{"compound": "Al2B2Co5Zn", "space_group": "No. 127", "method": "r²SCAN", "net spin moment [Bohr magnetons per atom]": 0.00}
{"compound": "La2Ag2Ti3O10", "space_group": "I4/mmm", "method": "r²SCAN", "average Bader volume per Ag atom [Å3]": 18.9, "average Bader volume per La atom [Å3]": 17.2, "average Bader volume per Ti atom [Å3]": 6.7, "average Bader volume per O atom [Å3]": 12.0}
{"compound": "Bi2Cu2O4Te2Y", "space_group": "No. 139", "method": "r2SCAN+rVV10", "remark": "metallic, and in good metals electrons carry most of the heat", "B/G ratio": 1.82, "longitudinal elastic wave velocity (vl) [km s⁻¹]": 3.95, "S-wave velocity VS [km s⁻¹]": 2.23, "mean acoustic wave velocity [km s⁻¹]": 2.48, "θD [K]": 281, "amorphous limit of the lattice thermal conductivity [W/(m K)]": 0.68}
{"compound": "GaLiNa2Sb2", "space_group": "No. 72", "method": "r2SCAN+rVV10", "DOS at the Fermi level (SOC included) [per eV per atom]": 0.04}
{"compound": "ordered Hf0.5Zr0.375Ti0.125", "space_group": "No. 25", "method": "r²SCAN", "principal component of the electric field gradient at the titanium site [×10²¹ V/m²]": 0.32, "Ti-site field-gradient asymmetry parameter": 0.94, "Ti quadrupolar coupling constant CQ (absolute value) [MHz]": 1.89, "highest ν_NQR(Ti) [MHz]": 0.366}
{"compound": "La2Ni3P4", "space_group": "No. 115", "method": "r²SCAN", "shear elastic modulus [GPa]": 77.5, "Young's modulus [GPa]": 193, "Poisson ratio": 0.25, "ρ_calc [g/cm^3]": 6.40, "bulk modulus B [GPa]": 126, "elastic anisotropy (universal index)": 0.11}
{"compound": "CrO8Ta2Zn2", "space_group": "No. 2", "method": "r2SCAN+U", "bulk modulus [GPa]": 127}
{"compound": "Eu2MgTaO6", "space_group": "P21/c", "method": "r²SCAN", "calculated band-gap energy [eV]": 0.00}
{"compound": "Ca2CuRh4Sb3", "space_group": "No. 115", "method": "r²SCAN", "bulk modulus [GPa]": 113}
{"compound": "B4Pt4Sr", "space_group": "No. 87", "method": "r²SCAN", "B quadrupolar coupling constant CQ (absolute value) [MHz]": 1.08, "highest ν_NQR(B) [MHz]": 0.591}
{"compound": "FrCuZrS3", "space_group": "Cmcm", "method": "r²SCAN", "first-neighbor distance r(Cu–S) [Å]": 2.28, "first-neighbor distance r(Zr–S) [Å]": 2.60, "first-neighbor distance r(Fr–S) [Å]": 3.55}
{"compound": "Sr3CaGe2", "space_group": "Ibam", "method": "r²SCAN", "hole eff. mass (c direction) [m_e]": 0.44, "hole effective mass along a [m_e]": 0.61, "b-axis hole effective mass [m_e]": 2.5}
{"compound": "La3Au2Sn4", "space_group": "C2/m", "method": "r²SCAN", "partial DOS of La 5d states at EF per eV and La atom": 1.18, "partial DOS of La 4f states at EF per eV and La atom": 0.088, "partial DOS of Au 5d states at EF per eV and Au atom": 0.087, "partial DOS of Sn 5s states at EF per eV and Sn atom": 0.026, "partial DOS of Sn 5p states at EF per eV and Sn atom": 0.22}
{"compound": "La2NiO6Pd", "space_group": "No. 12", "method": "r2SCAN+U", "largest spin magnetic moment in an atom-centered sphere [μ_B]": 1.61}
{"compound": "CaSi8Y3", "space_group": "No. 115", "method": "r²SCAN", "E_f [eV per atom]": -0.53}
{"compound": "AlMo14W", "space_group": "No. 123", "method": "r²SCAN", "ρλ product along the least favorable axis [×10⁻¹⁶ Ω m²]": 14.1}
{"compound": "PbTe", "space_group": "Cmcm", "method": "r2SCAN+rVV10", "linear pressure coefficient of Eg [meV/GPa]": -82.2, "calculated band gap volume deformation potential [eV]": 2.40, "calculated direct-gap volume deformation potential aV [eV]": 2.77, "bulk modulus B [GPa]": 29.1, "measured": "PbTe (Fm-3m): pressure slope of the gap -70 meV/GPa, bulk modulus 40.1 GPa"}
{"compound": "Ni6ZnAl5", "space_group": "Cmmm", "method": "r²SCAN", "bare plasma frequency ωpl [eV]": 6.64, "rms electron group velocity at EF [×10⁵ m/s]": 6.80, "ρ0 × λ [×10⁻¹⁶ Ω m²]": 7.82, "min. plasma freq. [eV]": 6.37, "highest plasma frequency ωp in any direction [eV]": 6.87, "product of resistivity and electron mean free path along the most favourable axis [×10⁻¹⁶ Ω m²]": 7.42}
{"compound": "BiKP2S7", "space_group": "No. 14", "method": "r2SCAN shifted to the HSE06 gap with spin–orbit coupling", "real part of the refractive index at 589 nm with the electric field 11° off the a axis": 2.66, "refractive index nb at 589 nm": 2.74, "index of refraction at 589 nm for light polarized 11° from the c-axis": 2.87}
{"compound": "Mg8Cu2Ag", "space_group": "C2/m", "method": "r²SCAN", "imaginary dielectric function ε2 (interband only) at 3 eV": 4.6, "imaginary dielectric function ε2 (interband only) at 5 eV": 1.5}
{"compound": "As2Cs2Se9Sn", "space_group": "No. 4", "method": "r2SCAN+rVV10", "mean net atomic charge of Cs from Bader analysis [e]": 0.81, "mean net atomic charge of Sn from Bader analysis [e]": 1.31, "mean net atomic charge of As from Bader analysis [e]": 0.49, "mean net atomic charge of Se from Bader analysis [e]": -0.43}
{"compound": "Ta6W5Ga", "space_group": "Immm", "method": "r²SCAN", "Ta 5d orbital occupancy per atom": 4.0, "mean energy of the filled tantalum 5d states measured from the Fermi level [eV]": -2.25, "W 5d orbital occupancy per atom": 5.0, "mean energy of the filled tungsten 5d states measured from the Fermi level [eV]": -2.10, "Ga 4s orbital occupancy per atom": 1.1, "mean energy of the filled gallium 4s states measured from the Fermi level [eV]": -7.41}
{"compound": "AgAs4Ca2Ni3", "space_group": "No. 115", "method": "r²SCAN", "partial DOS of Ca 3d states at EF per eV and Ca atom": 0.14, "partial DOS of Ni 3d states at EF per eV and Ni atom": 0.51, "partial DOS of Ag 4d states at EF per eV and Ag atom": 0.086, "partial DOS of As 4s states at EF per eV and As atom": 0.028, "partial DOS of As 4p states at EF per eV and As atom": 0.28}
{"compound": "Ga4LaPdRh2", "space_group": "No. 166", "method": "r²SCAN", "Pd 4d orbital occupancy per atom": 9.2, "mean energy of the filled palladium 4d states measured from the Fermi level [eV]": -3.99, "Ga 4s orbital occupancy per atom": 1.1, "mean energy of the filled gallium 4s states measured from the Fermi level [eV]": -6.95, "Ga 4p orbital occupancy per atom": 2.0, "mean energy of the filled gallium 4p states measured from the Fermi level [eV]": -3.53}